MgAl2O4 spinel [Fd-3m], Ca on Al's site
functional: DFT (r2SCAN)
net atomic charge of Ca from Bader analysis, defect charge state -1: 1.50 e